Computed values

perovskite VRbF3
functional: GGA-PBE
θD from elastic constants: 383.8 K